Simulation summary

Q: What does transition-state theory on r2SCAN+rVV10 give for the reaction MoO2Cl2 → MoO2Cl* + Cl* at a full inhibitor layer of butanethiol (bound by BuSH → C4H9S* + ½ H2; 5.4 per nm²) on bare Pt(111) slab (1.67 nm² slab cell, gas phase at 10 Pa) (remark: not checked against measurements; from a constrained structure, not a true saddle; the top may be a constrained point on the way into the layer; the top of the way in, as none of the reaction's own was located; with estimated vibrations)?
A: The base-10 logarithm of the Arrhenius A factor for reaction from the adsorbed precursor state in s⁻¹ at 400 °C is 12.6.